{"formula": "ordered In1.5Al0.5O3", "sg": "R3, rhombohedral", "xc": "DFT (PBEsol)", "cell volume per atom [Å3/atom]": 12}
{"formula": "hexagonal diamond Si", "sg": "P63/mmc", "case": "+2.4% uniaxial strain along [0001]", "xc": "DFT-LDA", "directional harmonic mean hole mass ⟨1/mh*⟩⁻¹ [m_0]": 0.263, "ΔE vs. the undeformed cell [meV per atom]": 7.009, "stress along the uniaxial loading direction (positive for tension) [GPa]": 4.710, "experiment": "unstrained Si (Fd-3m): hole mass 0.52 m_e"}